LiSrAs [Pnma], (010) surface, 4.5 Å film
functional: BEEF-vdW
valence band maximum below the vacuum level: 3.25 eV

RbInPo(110) slab [Cmcm], 8.9 Å film
functional: MS0
valence band maximum below the vacuum level: 4.11 eV

PdPbF6 [R-3m], (11-20) surface, 7.3 Å film
functional: HSE12s
valence band maximum below the vacuum level: 10.58 eV

HgZn₃STe₃(010) slab [Amm2], 21.2 Å film
functional: PBEsol
valence band maximum below the vacuum level: 5.16 eV

Al₆P₅Sb(100) slab [C2], 5.9 Å film
functional: BEEF-vdW
valence band maximum below the vacuum level: 5.50 eV

InTeS₂(112̄0) slab [R3̄m], 3.8 Å film
functional: HSEsol
valence band maximum below the vacuum level: 5.77 eV

BaInTaO5 [C2/c], (010) surface, 9.7 Å film
functional: r2SCAN+D3(BJ)-ATM
valence band maximum below the vacuum level: 5.37 eV

YScIn2N4 [P21/m], (010) surface, 8.3 Å film
functional: HSE06
valence band maximum below the vacuum level: 4.33 eV